When NiMnTe [F-43m] is calculated with DFT (r2SCAN), the calculated band gap is 0.0 eV.

When CaGaF5 [C2/c] is calculated with r2SCAN shifted to the HSE06 gap, the onset of direct absorption at 1 per μm is 8.84 eV, the calculated onset above band gap is 0.39 eV, the onset of direct absorption at 10 per μm is 9.52 eV, the direct absorption at 589 nm is 0.00 per μm and the efficiency of an ideal solar cell 0.5 μm thick by direct absorption is 0.0 %.